Calculated properties

aqueous cleavage of the Hf-O bond of Hf(OH)3-OY(OH)2(H2O) (a cluster model of doped or mixed HfO2) by HF with H3O⁺, 3 further explicit waters, etchant at 1 mol/L, its parts already together, a path on which the metal first binds the new group
functional: LC-ωPBE-D3(BJ)/SMD//B3LYP-D4
remark: this method missed its lab check; the change with temperature is unreliable; the metal has fewer neighbors than in many solids, so may react far more easily than its film; the metal may hold too few waters; ωB97M-V's barriers on metals are below measured ones; forms with a further bridge, which can be much lower, were left out
log10 of the Eyring rate constant per bond (s⁻¹) at 80 °C and 1 M preassociated etchant: 6.3

amorphous Si3N4 with 4.3 NH2 and 4.3 NH per nm², reaction N-H* + Ru(EtCp)2 → N-Ru(EtCp)* + EtCpH (Ru(EtCp)2 = bis(ethylcyclopentadienyl)ruthenium) at a full inhibitor layer of benzotriazole (bound by benzotriazole + NH2* → C6H4N3* + NH3; 3.4 per nm²), less one molecule per cell,, 1.16 nm² cell
functional: HSE06-D3(BJ)//r2SCAN+rVV10
remark: not checked against measurements; its edge-sharing tetrahedra may be unusually reactive; one patch of a glass that a learned potential made; the slab has a lower form
energy of the transition state with respect to the separated reactants: 2.06 eV
activation energy Ea referenced to the adsorbed state: 3.18 eV
inhibitor-induced shift in transition-state energy (inhibited minus uninhibited surface, each at its best site): 0.38 eV
reaction energy from the separated reactants to the adsorbed products: 1.16 eV
reaction energy to the fully separated products, referenced to the separated reactants: 1.86 eV

gaseous Si(CF3)3⁺, singlet, rearranged, cation of: tris(trifluoromethyl)silicon
functional: ωB97X-D3(BJ)
zero-point energy correction: 1.179 eV

intermediate species in the vapor-phase ligand exchange of MoOCl3 with AlH(CH3)2 producing MoH(O)Cl2 and Al(CH3)2Cl, doublet, with both the old and the new bonds
functional: PW6B95-D3(BJ)//ωB97X-D3(BJ)
remark: not checked against measurements
enthalpy change from the free reactants at 298 K: -162.5 kJ/mol

amorphous InGaO_x (In/Ga = 1/1), O atom (bonded to 1 In and 2 Ga at 1.82 to 2.26 Å), defect-free, quenched sample 3
functional: HSE06 on r2SCAN geometries
remark: such values missed their lab check; a learned potential made the glass
nuclear quadrupole coupling constant C_Q of ¹⁷O: 6.59 MHz

monoclinic HfO2(010) between TiN(001) electrodes with 3.7 more O per nm², O atom (bonded to 1 Ti at 1.93 Å and 2 Hf at 2.13 to 2.25 Å; 3.1 Å from the defect's centre; 2.1 Å into the monoclinic HfO2(010) from the electrode's outer plane) at O on N's site (in the electrode's outer plane) in a stack
functional: LAK ΔSCF on r2SCAN geometries
remark: atoms' shifts narrowly missed their lab check; one small model of the interface; the oxide's binding energies are probably too high
O 1s binding energy relative to the Fermi level, calibrated to one measured line: 530.40 eV

clean (100)-oriented TiN surface, reaction RuCp2 → C10H9Ru* + H* (by C-H scission, with the H going to the surface's N; RuCp2 = bis(cyclopentadienyl)ruthenium) at a full inhibitor layer of pyridine (bound by pyridine → C5H4N* + ½ H2; 4.5 per nm²), less one molecule per cell,, 1.78 nm² cell
functional: r2SCAN+rVV10
remark: not checked against measurements; a higher saddle may lie on the way; an unconfirmed saddle; other bonds change too; the inhibitors move aside, over an unknown barrier
energy of the transition state with respect to the separated reactants: 1.48 eV
activation energy Ea referenced to the adsorbed state: 2.08 eV
inhibitor-induced shift in transition-state energy (inhibited minus uninhibited surface, each at its best site): 1.25 eV

missing oxygen atom in amorphous Ga-Zn oxide with an Ga-to-Zn atomic ratio of 5:1, mean over samples
functional: HSE06 + transition-state theory with r2SCAN prefactors
remark: a learned potential made the glass; not checked against measurements
Arrhenius activation energy of the defect diffusivity (q = +2, 100–400 °C): 1.62 eV

B-Ta2O5, Au_i center
functional: DD-RSH-CAM
remark: a lower state may be missing; spin-orbit coupling matters here, and is left out; less sure for a partly filled d or f shell; an unsure finite-size correction; this method missed its lab check
(5+/3+) CTL above the VBM: 1.64 eV
(5+/3+) CTL below the CBM: 4.02 eV

amorphous Ga-Zn oxide (Ga:Zn = 1:5), Zn atom (bonded to 3 O; 3.86 Å from the defect) at an O vacancy holding one H (charge -1; as H on metal; the missing O was bonded to 4 Zn; nearest metals Zn at 1.7 Å, Zn at 2.1 Å, Zn at 2.2 Å, Zn at 2.7 Å and Ga at 3.1 Å)
functional: r²SCAN
remark: such values missed their lab check; a learned potential made the glass; it may ionize in a larger cell; metals trap two of the electrons, and in HSE06 such forms are almost never as stable as charge +1
⁶⁷Zn quadrupole coupling constant (C_Q): 45.3 MHz
electric-field-gradient (EFG) asymmetry η: 0.87

the reaction Al(N(CH3)2)(CH3)2* → Al(N(CH3)2)(CH3)* + CH3* on Mo(321)
functional: harmonic transition-state theory on r2SCAN+rVV10//rev-vdW-DF2
remark: the same calculation in rev-vdW-DF2 missed its lab check on barriers
log10(kf/s⁻¹) at 200 °C: 12.5
log10(kf/s⁻¹) at 300 °C: 12.7
log10(kf/s⁻¹) at 400 °C: 12.8
base-10 logarithm of the per-site reverse rate constant in s⁻¹ at 300 °C and unit coverages: 5.4
base-10 logarithm of the reactive sticking coefficient at 300 °C: 0.0

InAl7N8 in Cm, no. 8, Na_i center, an ordered alloy
functional: DD-RSH-CAM
remark: a lower state may be missing; this method missed its lab check
q_max (stable charge states): 1 e
lowest stable defect charge state: 0.00 e

amorphous In-Ga-Zn-O (In:Ga:Zn = 5:1:6), O atom (bonded to 1 In and 3 Zn; 3.63 Å from the defect) at interstitial H (charge +1; as a hydroxyl; nearest metals Zn at 2.3 Å, Zn at 2.5 Å, In at 2.5 Å, In at 2.7 Å and In at 2.9 Å)
functional: HSE06 on r2SCAN geometries
remark: such values missed their lab check; a learned potential made the glass
nuclear quadrupole coupling constant C_Q of ¹⁷O: 2.35 MHz

Mg substituting for one Rh atom at a depth of 4.3 Å in Rh(111)
functional: r2SCAN+rVV10 on rescaled rev-vdW-DF2 geometries
remark: the same calculation in rev-vdW-DF2 missed its lab check on pure metals; the slab may have a lower magnetic state
ΔE_sub (Mg from Mg(s), Rh to Rh(s)): -0.55 eV

product complex (PC) for the abstraction CoCl2(g) + SiH3(g) → CoCl(g) + SiH3Cl(g), triplet
functional: r2SCAN-D4//ωB97X-D3(BJ)
remark: not checked against measurements
enthalpy change from the free reactants at 298 K: -180.3 kJ/mol

wurtzite Ga0.75Sc0.25N with Gd on 2.08% of the cation sites, stress-free, one quasi-random Ga35Sc12GdN48 cell
functional: r2SCAN+rVV10
effective coordination number of Ga: 4.0
d_mean(Ga), bond length: 1.957 Å
effective coordination number of Sc: 4.0
d_mean(Sc), bond length: 2.077 Å
effective coordination number of Gd: 4.0
d_mean(Gd), bond length: 2.225 Å

fluorine–chromium neutral-atom pair in isolation, lowest electronic state found, spin-unrestricted
functional: scalar-relativistic ωB97M-V
remark: unlike r2SCAN's
net number of unpaired electrons at 1.1 Å: 1

xenon–platinum neutral-atom pair in isolation, lowest electronic state found, relative to the separate atoms
functional: scalar-relativistic MP2
remark: not checked against measurements
energy relative to the separated atoms at R = 1 Å: 347.6 eV
energy relative to the separated atoms at R = 1.1 Å: 220.6 eV

amorphous In-Ga-Zn-O (In:Ga:Zn = 1:4:1), O atom (neighbours Ga at 1.78 Å (which has 3 O), Zn at 1.90 Å (4 O), In at 2.24 Å (6 O); 3.06 Å from the defect) at an O vacancy (charge +1; the missing O was bonded to 1 In, 1 Ga and 1 Zn; nearest metals Ga at 1.7 Å, In at 2.0 Å, Zn at 2.5 Å, Ga at 3.2 Å and Ga at 3.5 Å)
functional: HSE06 on r2SCAN geometries
remark: a learned potential made the glass; this form is never the stable one in HSE06
local s spin magnetization inside the PAW sphere: 0.003 electrons
p contribution to the atom's net spin in its projector augmented-wave (PAW) sphere: 0.066 electrons

InGaZnO4 with an amorphous structure, O atom (bonded to 1 In, 1 Ga and 1 Zn; 3.21 Å from the defect) at an O vacancy holding one H (charge +1; as H on metal; the missing O was bonded to 2 Ga and 1 Zn; nearest metals Ga at 1.8 Å, Zn at 1.8 Å, Ga at 2.9 Å, Zn at 3.8 Å and Ga at 3.9 Å)
functional: r²SCAN
remark: such values missed their lab check; a learned potential made the glass
nuclear quadrupole coupling constant C_Q of ¹⁷O: 5.06 MHz
electric-field-gradient (EFG) asymmetry η: 0.23

TiAl in P4/mmm, no. 123, 1/2[1-10](111) slip, under 2% compressive biaxial strain in the plane
functional: r²SCAN
remark: not checked against measurements
theoretical shear strength from the maximum slope of the γ-surface slip path, with relaxation only perpendicular to the slip plane: 11.85 GPa

InCl2⁺ + NH2⁻ channel in the electron-impact ion-pair dissociation of gas-phase InCl2(NH2)
functional: CCSD(T)//ωB97X-D3(BJ)
remark: not checked against measurements
0 K thermochemical threshold energy: 10.38 eV

gas-phase ligand-exchange reaction SiCl(CH3)3 + AlH3 → SiH(CH3)3 + AlH2Cl
functional: ωB97X-D3(BJ)
ΔS‡(298 K, 1 bar) relative to separated reactants on the singlet surface: -148.4 J/(mol K)
ZPE contribution to ΔH‡ relative to the separated reactants on the singlet surface: 11.6 kJ/mol

CH3NC(CH2)NCH2 adsorbed on Ru(10-11)
functional: rev-vdW-DF2
closest C(ads)–Ru(surf) contact: 2.17 Å
closest N(ads)–Ru(surf) contact: 2.05 Å
longest C-N bond length in the adsorbate: 1.47 Å
intramolecular C–C bond length of the adsorbed species: 1.45 Å